At the DFT-r2SCAN level, O1 Zr3 in P6322 shows an avg. imaginary dielectric constant from band-to-band transitions (800–2500 nm) of 32.8, a volume-normalized absorption cross-section of a small spherical particle in water, averaged over λ = 700–1350 nm of 4.9 μm² per μm³ and a volume-normalized absorption cross-section of a small spherical particle in water, averaged over λ = 400–700 nm of 13.5 μm² per μm³.

At the DFT-r2SCAN level, the (118) surface plane of Mn1 Pt2 in I41/amd shows an E_vac − E_F of 4.93 eV.

At the DFT-r2SCAN level, the (230) surface plane of ordered Mg0.25Cd0.75S in Pmn21 shows a surface energy γ of 0.49 J/m2.

According to Boltzmann equation in the hybrid HSE06, Cu1 Mn1 Ni1 O4 in P4122 (temperature: 300) (remark: without scattering by spins) has an average lattice thermal conductivity at 300 K (HSE06) of 3 W/(m K), a smallest eigenvalue of κ_lat (HSE06, phonon BTE, T = 300 K) of 2.60 W/(m K) and a HSE06 Boltzmann-transport lattice thermal conductivity anisotropy (highest/lowest direction) at 300 K of 1.48.

At the r²SCANh level, Rb2Mo(O2)4 in P21/c shows a high-frequency dielectric constant ε_∞ of 2.62, a lowest Γ-point optical vibrational wavenumber of 33 cm-1 and an ω_max(Γ) with LO–TO splitting of 976 cm-1.

According to r²SCAN, harmonic, Hf2 O7 Zn3 in Cmc21 has a r2SCAN wavenumber of the lowest Γ-point optical phonon (negative when imaginary) of 24 cm-1, a max. phonon frequency at q = 0 (r2SCAN, without NAC) of 739 cm-1, a lowest phonon frequency at cell-doubling wave vectors from r2SCAN (negative values denote imaginary modes) of 41 cm-1, a largest-magnitude imaginary frequency in the r2SCAN phonon spectrum (shown as negative, 0 if none) of 0 cm-1, a highest phonon frequency calculated with r2SCAN of 739 cm-1 and a mean vibrational frequency from the r²SCAN functional of 321 cm-1.

At the DFT-HSE06 level, brannerite-type magnesium metavanadate (temperature: 300) shows a component of the lattice thermal conductivity tensor along c at 300 K (DFT-HSE06, BTE) of 2.34 W/(m K).

According to AMSET without the carriers' screening of phonons (r²SCAN's bands fitted to HSE06's, with spin-orbit coupling), Ca3 Se4 Sn1 in R-3m (temperature: 600, bands: hse06, carriers: electrons, doping: 19) has an AMSET-predicted Seebeck coefficient α at 600 K for 10¹⁹ cm⁻³ electron doping of -258 μV/K, a peak n-type thermoelectric power factor S²σ at 600 K from AMSET of 1.9 μW/(cm K²), an n-type PF_max at 600 K (AMSET, best axis) of 2.8 μW/(cm K²), an AMSET n-type PF_best/PF_worst at 600 K and the optimal doping for the best axis of 36.3 and a ZT at optimal n-type doping (T = 600 K, assumed κ_L) of 0.10.

At the DFT-r2SCAN level, the (100) surface plane of Ge4 Ni1 Rh1 in P4/mmm (non-spin-polarized) shows an E_vac − E_F of 4.72 eV.

At the DFT-HSE06 level, Ag1 In1 Te4 Zn2 in I-42m shows a calculated direct band gap of 1.47 eV, a calculated fundamental gap including spin–orbit effects of 1.19 eV, a density of 5.69 g/cm³ and an E_hull (compound itself excluded from the hull) of 9 meV/atom.

At the Meep, on r²SCAN with the gap of HSE06 level, Sr2ZnIrO6 in I4/m shows a wire-grid polarisation extinction ratio for 248 nm light of 5.9 dB and a transmission of the wire grid at 248 nm of 67 %.

At the r²SCAN+U level, double perovskite Lu2NiMnO6 (remark: without LO-TO splitting) shows a highest-frequency Γ mode without LO–TO splitting of 647 cm-1.

According to DFT-r2SCAN, CaMg4Ag2 in I4/mmm has a density of 3.86 g/cm³, an E_hull (compound itself excluded from the hull) of 110 meV/atom, an atomization energy per atom of 2.18 eV per atom and a Fermi-level density of states of 0.41 per eV per atom.

At the DFT-r2SCAN level, W2C in P-31m shows a magnetic moment of 0.00 μB/atom.

At the DFT-r2SCAN level, B1 N1 O1 Sr1 in P21/c (remark: without LO-TO splitting) shows a highest-frequency Γ mode without LO–TO splitting of 1271 cm-1.

According to DFT-r2SCAN, the (211) surface plane of Hf2 Ir1 Mo1 in Fm-3m has a surface energy γ of 2.44 J/m2.

As measured, Zn2GeO4 (R-3) has a band gap of 4.68 eV. According to DFT-HSE06, zinc germanate in Pnma has a calculated band-gap energy of 4.03 eV.

According to r²SCAN+rVV10, the (01-15) surface plane of As2 Cd1 Sn2 in R-3m has a surface energy γ of 0.57 J/m2.

According to DFT-r2SCAN, Cd1 O5 Ti2 in Cmcm has a cell volume per atom of 14.6 Å^3/atom.

At the a symmetry test for polarity (on r²SCAN+rVV10's structure) level, Mn9 O16 Zn3 in P-4m2 shows an intrinsic ferroelectric switching field E_sw of 0 MV/cm.

According to DD-RSH-CAM with spin-orbit coupling, rubidium lead triiodide in Pnma has a calculated DD-RSH-CAM minimum direct gap minus fundamental gap of 0.07 eV.

According to Meep, on r²SCAN, rock-salt TaC in Fm-3m has a wire-grid polarisation extinction ratio for 193 nm light of 25.3 dB and a transmission of the wire grid at 193 nm of 30 %.

According to G₀W₀@r²SCAN, rutile magnesium fluoride in P42/mnm has a calculated lowest direct energy gap at the G0W0 level including spin–orbit interaction of 12.57 eV and a calculated ΔE_g (direct minus fundamental, SOC-corrected G0W0) of 0.00 eV.

At the DD-r²SCANH with spin-orbit coupling level, lanthanum tantalate in Pbcm shows a DD-r²SCANH direct–fundamental gap difference E_g,dir − E_g of 0.00 eV.